La₃YO₆ in P3m1, No. 156, As_O (site 4 of 6), 1 in every 18 substituted; LDA; net magnetic moment of the simulation cell (spin only): 1 μB; maximum site-projected spin moment: 0.598 μB
TiNbRu₂ (110) in P4/mmm, No. 123, film 6.5 angstroms in thickness; GGA-PBE (remark: doubtful: it includes the strain energy of another functional's geometry); γ_surf: 2.34 J/m²